With detailed balance with unit sticking on RPBE//rev-vdW-DF2, we obtain for Al(MeCp) adsorbed on Al-terminated D023-ZrAl3(110) (remark: the same calculation in rev-vdW-DF2 missed its lab check on binding energies) a log10 of the desorption rate constant in s⁻¹ (200 °C) of 5.5, a log10 of the desorption rate constant in s⁻¹ (300 °C) of 7.5 and a log10 of the desorption rate constant in s⁻¹ (400 °C) of 8.9.